gaseous [Zn(SH)2]2; PBE0-D3(BJ); min. d(Zn-S) (central atom–ligand): 2.166 Å; longest Zn-S bond length, centre to ligand: 2.351 Å; intrinsic atomic orbital charge on the central Zn: 1.25 e; net atomic charge of the central zinc atom by Bader partitioning: 0.91 e; internuclear distance between the central atoms: 2.992 Å